HSE06 on r2SCAN+rVV10 geometries gives lutetium-doped wurtzite AlN (25% of cation sites) (0 GPa, one Al36Lu12N48 quasirandom supercell, lowest of the unconstrained ferroelectric switching paths found, 48 formula units) (remark: not checked against measurements) a ferroelectric switching barrier of 64.9 meV per formula unit.

PBEsol predicts that yttrium-doped wurtzite Al0.75Sc0.25N (8.33% of cation sites) ((0001) film, biaxial strain ε = -2%, one Al32Sc12Y4N48 quasirandom cell, lowest-lying unconstrained +P to −P path found, 48 f.u.) (remark: not checked against measurements) has a ferroelectric switching barrier of 67.9 meV per formula unit.

LDA gives La/Nb co-substituted Pca2₁ HfO2 (La on 12.5% of cation sites, Nb on 12.5% of cation sites) (fully relaxed, one Hf24La4Nb4O64 SQS, uniform shift-across (SA) switching path through Pbcm, O passing through the cation planes) (remark: not checked against measurements) a ferroelectric switching barrier of 121.9 meV per formula unit, a relative energy of the reversed state (initial state = 0, dopants not redistributed) of 4.9 meV per formula unit and a Ps = ΔP/2 along the c axis of 68.4 μC/cm².

PBEsol predicts that polar orthorhombic (Pca21) ZrO2 with Ba on 6.25% of the cation sites and compensating vacancies on 3.12% of the O sites (stress-free, one quasi-random Zr30Ba2O62 cell, lowest unconstrained path found for polarization reversal in 32 formula units) (remark: not checked against measurements) has a ferroelectric switching barrier of 23.2 meV per formula unit.

PBEsol predicts that Mg/Nb co-substituted wurtzite GaN with cation-site fractions of 8.33% Mg and 4.17% Nb (unstressed, one Ga42Mg4Nb2N48 SQS, uniform polarity inversion across the flat-layer hexagonal state) (remark: not checked against measurements) has a ferroelectric switching barrier of 368.6 meV per formula unit, a relative energy of the reversed state (initial state = 0, dopants not redistributed) of 3.4 meV per formula unit and a Ps = ΔP/2 along the c axis of 130.3 μC/cm².

r2SCAN+rVV10 predicts that gallium-doped wurtzite Al0.67Sc0.33N (16.7% of cation sites) (0 GPa, one Al24Sc16Ga8N48 quasirandom supercell, lowest of the unconstrained ferroelectric switching paths found, 48 formula units) (remark: not checked against measurements) has a ferroelectric switching barrier of 70.2 meV per formula unit.

r2SCAN gives polar orthorhombic (Pca21) HfO2 with Ni on 3.12% of the cation sites and compensating vacancies on 1.56% of the O sites (stress-free, one quasi-random Hf31NiO63 cell, uniform polarization reversal with the polar and spacer layers swapping roles) (remark: not checked against measurements; another path to the same state is lower) a ferroelectric switching barrier of 73.0 meV per formula unit.

PBEsol predicts that polar orthorhombic (Pca21) ZrO2 with Al on 6.25% of the cation sites and compensating vacancies on 1.56% of the O sites (stress-free, one quasi-random Zr30Al2O63 cell, uniform polarization reversal with oxygen crossing the cation planes, through Pbcm) (remark: not checked against measurements) has a ferroelectric switching barrier of 126.5 meV per formula unit, a relative energy of the reversed state (initial state = 0, dopants not redistributed) of 13.5 meV per formula unit and a Ps = ΔP/2 along the c axis of 72.2 μC/cm².

HSE06 on r2SCAN+rVV10 geometries gives Ba-doped polar orthorhombic ZrO2 (Pca2₁) with Ba on 3.12% of cation sites and charge-compensating vacancies on 1.56% of O sites ((001) film, biaxial strain ε = -2%, one Zr31BaO63 quasirandom cell, lowest-lying unconstrained +P to −P path found, 32 f.u.) (remark: not checked against measurements; the path passes a structure below both polar states) a ferroelectric switching barrier of 29.1 meV per formula unit.

r2SCAN gives wurtzite GaN with Sc on 20.8% of the cation sites (stress-free, one quasi-random Ga38Sc10N48 cell, uniform polarization reversal through the layered hexagonal structure) (remark: not checked against measurements) a ferroelectric switching barrier of 313.9 meV per formula unit and a relative energy of the reversed state (initial state = 0, dopants not redistributed) of 0.7 meV per formula unit.

PBEsol gives Ca/Hf co-substituted wurtzite AlN with cation-site fractions of 25% Ca and 25% Hf (0 GPa, one Al24Ca12Hf12N48 quasirandom supercell, lowest of the unconstrained ferroelectric switching paths found, 48 formula units) (remark: not checked against measurements) a ferroelectric switching barrier of 33.2 meV per formula unit.

PBEsol predicts that wurtzite GaN with Ca on 16.7% of the cation sites and Hf on 16.7% of the cation sites (stress-free, one quasi-random Ga32Ca8Hf8N48 cell, uniform polarization reversal through the layered hexagonal structure) (remark: not checked against measurements) has a ferroelectric switching barrier of 217.1 meV per formula unit, a relative energy of the reversed state (initial state = 0, dopants not redistributed) of -1.8 meV per formula unit and a Ps = ΔP/2 along the c axis of 114.5 μC/cm².

HSE06 on r2SCAN+rVV10 geometries gives magnesium-doped wurtzite ZnO (33.3% of cation sites) (uniform switching path through layered-hexagonal, (0001) film, ε_biax = -1%, one quasirandom Zn32Mg16O48 cell) (remark: not checked against measurements) a ferroelectric switching barrier of 294.8 meV per formula unit.

PBEsol predicts that gallium-doped wurtzite AlN (66.7% of cation sites) (unstressed, one Ga32Al16N48 SQS, uniform polarity inversion across the flat-layer hexagonal state) (remark: not checked against measurements) has a ferroelectric switching barrier of 405.8 meV per formula unit and a relative energy of the reversed state (initial state = 0, dopants not redistributed) of 0.0 meV per formula unit.

r2SCAN predicts that Ca/Si co-substituted wurtzite GaN with cation-site fractions of 12.5% Ca and 12.5% Si (unstressed, one Ga36Ca6Si6N48 SQS, uniform polarity inversion across the flat-layer hexagonal state) (remark: not checked against measurements) has a ferroelectric switching barrier of 421.3 meV per formula unit, a relative energy of the reversed state (initial state = 0, dopants not redistributed) of -3.8 meV per formula unit and a Ps = ΔP/2 along the c axis of 129.2 μC/cm².

HSE06 on r2SCAN+rVV10 geometries gives Mg-doped polar orthorhombic Hf0.5Zr0.5O2 (Pca2₁) with Mg on 3.12% of cation sites and charge-compensating vacancies on 1.56% of O sites ((001) thin film, in-plane biaxial strain +2%, one Zr16Hf15MgO63 quasirandom supercell, homogeneous ferroelectric switching with the path passing through the tetragonal polymorph) (remark: not checked against measurements; the tetragonal structure is no minimum here, so the path may pass by others) a ferroelectric switching barrier of 50.6 meV per formula unit.